Simulation summary

LDA+U, by the generalised Bloch theorem gives Fe3(H2PO4)(PO4)(OH)5·H2O (No. 8) a spin-spiral energy gain over the lowest collinear state from the generalized Bloch theorem of 5.1 meV per magnetic atom.